With r²SCAN+rVV10, we obtain for tetragonal CsPt4Ge3 in P4/mmm a magnetization M of 0.0 μB per atom.

With r²SCANh, we obtain for triclinic Ca4Sn3(AsS6O24)(AsO4)(SO4)5 in P1 a formation enthalpy of -1.7 eV/atom.

With HSE06 hybrid DFT, we obtain for monoclinic Tl2WO6 in C2/c a formation enthalpy of -1.2 eV/atom.

With r²SCAN+rVV10, we obtain for Be18Zr19Te18 in Pmm2 a shear modulus of 29 GPa and a Young's modulus (Y) of 73 GPa.

With r2SCAN meta-GGA, we obtain for Ac2SnO in P3121 a shear modulus of 18 GPa and a Young's modulus (Y) of 48 GPa.

Calculations on monoclinic CaY2ZrS6 in C2/m with r²SCAN+rVV10 yield a formation enthalpy of -2.2 eV/atom.

With r2SCAN meta-GGA, we obtain for Er2OS2 in P21/c a V/N of 19 Å³ per atom.

Calculations on HfZr2Fe5Co in P-3m1 with r2SCAN meta-GGA yield a magnetization M of 1.2 μB per atom.

Calculations on ReZn in P-3m1 with a learned potential, on a structure that the potential relaxed and DFT didn't yield a MLIP-relaxed volume (no DFT relaxation) of 14.51 Å³ per atom, an energy of formation ΔE_f from a machine-learned interatomic potential at the geometry optimized with that potential rather than DFT of 0.005 eV/atom and a MLP-predicted formation energy with respect to competing phases for a structure relaxed by the MLP only, without DFT of 41 meV atom⁻¹.

With r2SCAN meta-GGA, we obtain for tetragonal ThPd3Au4 in P4mm a magnetization M of 0.0 μB per atom.

With r2SCAN meta-GGA, we obtain for orthorhombic BaMg5Ge3 in Pnma a shear modulus of 34 GPa and a Young's modulus (Y) of 82 GPa.

Calculations on orthorhombic IrAsSe in Pca21 with r²SCAN+rVV10 yield a calculated energy band gap of 1.4 eV.

With HSE06 hybrid DFT, we obtain for rhombohedral CuHf2N3 in R-3m a V/N of 13 Å³ per atom.

With r²SCAN+rVV10, we obtain for cubic In4SbTe3 in Pm-3m a magnetization M of 0.0 μB per atom.

With r2SCAN meta-GGA, we obtain for hexagonal Pr7Hf3H3Se15 in P63/m (remark: 4f levels left out) a calculated energy band gap of 0.5 eV.

With r²SCAN+rVV10, we obtain for a (001)-oriented orthorhombic Ba4As2Te surface in Pnma an ionisation energy of 2.2 eV.

With r²SCAN+rVV10, we obtain for HgBeTe2 in I-42d a formation enthalpy of -0.3 eV/atom.

With r²SCAN+rVV10, we obtain for triclinic Y4Si9 in P1 a shear modulus of 55 GPa and a Young's modulus (Y) of 135 GPa.

Calculations on rhombohedral LaZr4(CN2)2N5 in R3m with r2SCAN meta-GGA yield a calculated energy band gap of 2.2 eV.

Calculations on CaMgS2 in P3m1 with r²SCAN+rVV10 yield a self-trapped hole level depth of 0.98 eV and a STH binding energy of 0.33 eV.

With HSE06 hybrid DFT, we obtain for Sr5(AsO4)3F apatite (carriers: electrons) a HSE06 electron effective mass along the lightest direction of 0.45 m₀, an effective mass m* of electrons along the axis of largest mass from the HSE06 hybrid functional of 0.48 m₀, an assured HSE06 electron DOS effective mass of 0.45 m₀, a HSE06 conduction-band complexity factor of 1, an assured electron Fermi-surface complexity factor N_v*K* at the HSE06 level of 1 and a minimum vertical separation between the two lowest conduction bands near the CBM (HSE06) of 1.64 eV.

With HSE06 hybrid DFT, we obtain for monoclinic Cs4In3AlTe8 in Cc a calculated energy band gap of 2.3 eV.

With r2SCAN meta-GGA, we obtain for tetragonal Li8MgNi in P4mm a calculated density of 1.20 g/cm^3, an energy relative to competing phases of 21 meV atom⁻¹, a crystal binding energy relative to isolated atoms of 1.91 eV/atom and a total DOS at the Fermi energy of 0.44 per eV per atom.

Calculations on tetragonal ordered Hg0.5Zn0.5Te in P-4m2 with HSE06 hybrid DFT yield a calculated minimum vertical gap between the valence and conduction bands of 0.97 eV and a calculated band-gap energy (incl. SOC) of 0.67 eV.

With RPBE, we obtain for a (112)-oriented tetragonal LaPrSn6 surface in P4/mmm a DFT-RPBE adsorption energy E_ads of H of 0.46 eV, a RPBE adsorption energy of CO of -0.48 eV and a relative adsorption energy E_ad(H) − E_ad(CO) at the RPBE level of 0.94 eV.

With HSE06 hybrid DFT, we obtain for orthorhombic BaTa2Se4 in Pbcm (carriers: electrons) a HSE06 electron effective mass along the lightest direction of 0.54 m₀, an effective mass m* of electrons along the axis of largest mass from the HSE06 hybrid functional of 2.95 m₀, an assured HSE06 electron DOS effective mass of 1.75 m₀, a HSE06 conduction-band complexity factor of 5.1, an assured electron Fermi-surface complexity factor N_v*K* at the HSE06 level of 2.8 and a minimum vertical separation between the two lowest conduction bands near the CBM (HSE06) of 0.00 eV.

Calculations on trigonal InZr2N3 in P-3m1 with r2SCAN meta-GGA yield a shear modulus of 51 GPa and a Young's modulus (Y) of 136 GPa.

With r2SCAN meta-GGA, we obtain for GdTi4C2O4 in P2/m a formation enthalpy of -2.4 eV/atom.

With r2SCAN meta-GGA, we obtain for trigonal Y12Hf11WN24 in P-3m1 a shear modulus of 162 GPa and a Young's modulus (Y) of 391 GPa.

With r²SCAN+rVV10, we obtain for monoclinic MnIn17Ga18As35Se in Pm a V/N of 25 Å³ per atom.

With r2SCAN meta-GGA, we obtain for trigonal In34WN36 in P3 a calculated density of 6.82 g/cm^3, an energy relative to competing phases of 21 meV atom⁻¹ and a crystal binding energy relative to isolated atoms of 3.78 eV/atom.

With r²SCAN+rVV10, we obtain for BaLa2GeSe2 in Pmma a compression modulus of 54 GPa.